Simulation summary

We ran r²SCAN on W₃Ti₅ (Cmmm) and found that its density of states within about 0.2 eV of the Fermi level is 1.143 states/eV per atom.

We ran r²SCAN on Ir₂MoTa (I4̄m2) and found that its density of states within about 0.2 eV of the Fermi level is 0.830 states/eV per atom and its mean Fermi velocity is 4.147 10⁵ m/s.

When Sn3Ge5 (Cm) is calculated with N12, the density of states within about 0.2 eV of the Fermi level is 0.059 states/eV per atom.

When BSb (R3̄m) is calculated with r²SCAN+D3(BJ), the density of states within about 0.2 eV of the Fermi level is 0.038 states/eV per atom.

We ran DFT-LDA on Al₅Nb₃ (Cmmm) and found that its density of states within about 0.2 eV of the Fermi level is 0.462 states/eV per atom.

We ran rSCAN on CdZrIrNi (F-43m) and found that its density of states within about 0.2 eV of the Fermi level is 0.614 states/eV per atom and its mean Fermi velocity is 4.573 10⁵ m/s.

We ran DFT-LDA on Pd₅Mn (P6̄2m) (remark: not the ground state) and found that its density of states within about 0.2 eV of the Fermi level is 1.371 states/eV per atom, its spin polarisation near the Fermi level is 31.21 % and its largest spin moment on one atom is 3.617 μB.

We ran WC on Ag₄HfMg (Cmmm) and found that its density of states within about 0.2 eV of the Fermi level is 0.413 states/eV per atom.

We ran r²SCAN on InZnTiNb (P4mm) (on the lattice of HfTiZnIn) and found that its density of states within about 0.2 eV of the Fermi level is 0.657 states/eV per atom, its mean Fermi velocity is 3.088 10⁵ m/s, its Drude plasma energy (mean over directions) is 3.538 eV, its Drude plasma energy (in the basal plane) is 4.175 eV, its resistivity times mean free path, ρλ (mean over directions) is 16.88 10⁻¹⁶ Ω m² and its resistivity times mean free path, ρλ (in the basal plane) is 12.37 10⁻¹⁶ Ω m².

We ran r²SCAN on PbSi4C (Imm2) and found that its density of states within about 0.2 eV of the Fermi level is 0.248 states/eV per atom.

When Pd₃Sr₂ (Immm) is calculated with r²SCAN, the density of states within about 0.2 eV of the Fermi level is 0.331 states/eV per atom, the shear modulus (Hill average) is 25.17 GPa, the Young's modulus (Hill average) is 67.14 GPa, the Poisson's ratio (Hill average) is 0.334, the longitudinal speed of sound in a polycrystal is 3.787 km/s and the transverse speed of sound in a polycrystal is 1.892 km/s.

When Ti₃S₂Se₄ (P3m1) (+0.5% biaxial strain in the (0001) plane) is calculated with rVV10, the density of states within about 0.2 eV of the Fermi level is 0.289 states/eV per atom, the energy relative to the unstrained cell is 0.430 meV/atom and the mean in-plane stress, positive in tension is 0.628 GPa.

We ran rVV10 on Cd₄SnSe₄Te (R3m) (on the lattice of SnGe4Se4Te) and found that its density of states within about 0.2 eV of the Fermi level is 0.176 states/eV per atom.

We ran r²SCAN on ZnAu₂Pt (P4/mmm) and found that its density of states within about 0.2 eV of the Fermi level is 0.158 states/eV per atom, its mean Fermi velocity is 8.458 10⁵ m/s, its Drude plasma energy (mean over directions) is 5.023 eV, its Drude plasma energy (in the basal plane) is 5.556 eV, its Drude plasma energy (along c) is 3.732 eV and its resistivity times mean free path, ρλ (mean over directions) is 19.12 10⁻¹⁶ Ω m².

When GaAl2N2Sb (Cm) is calculated with r²SCAN, the density of states within about 0.2 eV of the Fermi level is 0.142 states/eV per atom.

When CaBa (R3̄m) is calculated with SOGGA11, the density of states within about 0.2 eV of the Fermi level is 1.748 states/eV per atom, the mean Fermi velocity is 2.358 10⁵ m/s, the Drude plasma energy (mean over directions) is 2.076 eV, the Drude plasma energy (in the basal plane) is 2.292 eV, the Drude plasma energy (along c) is 1.557 eV and the resistivity times mean free path, ρλ (mean over directions) is 32.73 10⁻¹⁶ Ω m².

When Sn₄Ni (I4/mmm) (+2.4% biaxial strain in the (001) plane) is calculated with optB88-vdW, the density of states within about 0.2 eV of the Fermi level is 0.547 states/eV per atom, the energy relative to the unstrained cell is 10.34 meV/atom and the mean in-plane stress, positive in tension is 2.851 GPa.

We ran GGA-PBEsol on PbGe₂ (P3̄m1) (on the lattice of SnGe2) and found that its density of states within about 0.2 eV of the Fermi level is 0.138 states/eV per atom.

When In₂GeS (R3̄m) is calculated with r²SCAN, the density of states within about 0.2 eV of the Fermi level is 0.387 states/eV per atom and the mean Fermi velocity is 8.243 10⁵ m/s.

We ran r²SCAN on InSb (I4/m) (on the lattice of InBi) (remark: doubtful) and found that its density of states within about 0.2 eV of the Fermi level is 0.475 states/eV per atom.

When Ti₃N (P6₃22) is calculated with WC, the density of states within about 0.2 eV of the Fermi level is 0.592 states/eV per atom.

We ran HSE on fcc Au (+1.5% biaxial strain in the (111) plane) and found that its density of states within about 0.2 eV of the Fermi level is 0.235 states/eV per atom, its mean Fermi velocity is 16.32 10⁵ m/s and its mean in-plane stress, positive in tension is 1.767 GPa.

When MgScIrNi (F-43m) is calculated with HISS, the density of states within about 0.2 eV of the Fermi level is 0.258 states/eV per atom, the mean Fermi velocity is 5.689 10⁵ m/s, the shear modulus (Hill average) is 48.83 GPa, the Young's modulus (Hill average) is 131.3 GPa, the elastic constant C11 is 171.2 GPa and the elastic constant C12 is 125.5 GPa.

We ran vdW-DF2 on L12 Ir₃Ti (at 5 GPa) and found that its density of states within about 0.2 eV of the Fermi level is 0.803 states/eV per atom and its mean Fermi velocity is 4.393 10⁵ m/s.

We ran optB88-vdW on CdSe (Fm3̄m) (-2% biaxial strain in the (001) plane) and found that its density of states within about 0.2 eV of the Fermi level is 0.291 states/eV per atom, its mean Fermi velocity is 4.045 10⁵ m/s, its energy relative to the unstrained cell is 7.381 meV/atom and its mean in-plane stress, positive in tension is -2.670 GPa.

We ran r²SCAN on HfYN₂ (R3̄m) and found that its density of states within about 0.2 eV of the Fermi level is 0.214 states/eV per atom and its mean Fermi velocity is 9.152 10⁵ m/s.

We ran GGA-PBEsol on V₃Ta₂C₂N₃ (P3m1) and found that its density of states within about 0.2 eV of the Fermi level is 0.563 states/eV per atom.

When SnSe (P3m1) (on the lattice of GeSe) is calculated with DFT-LDA, the density of states within about 0.2 eV of the Fermi level is 0.152 states/eV per atom and the mean Fermi velocity is 5.877 10⁵ m/s.

We ran r²SCAN on Sn₄BN₃ (Pm3̄m) and found that its density of states within about 0.2 eV of the Fermi level is 0.193 states/eV per atom.

When Al₃W (P4/mmm) is calculated with GGA-PBEsol (remark: doubtful), the density of states within about 0.2 eV of the Fermi level is 0.509 states/eV per atom and the mean Fermi velocity is 5.723 10⁵ m/s.

When Sc₃S₄ (I4/mmm) (+0.8% biaxial strain in the (100) plane) is calculated with r²SCAN, the density of states within about 0.2 eV of the Fermi level is 0.279 states/eV per atom, the energy relative to the unstrained cell is 1.743 meV/atom and the mean in-plane stress, positive in tension is 1.703 GPa.

We ran GGA-PBEsol on Zn₃AuPd₂ (P4/mmm) (at 5 GPa) and found that its density of states within about 0.2 eV of the Fermi level is 0.265 states/eV per atom.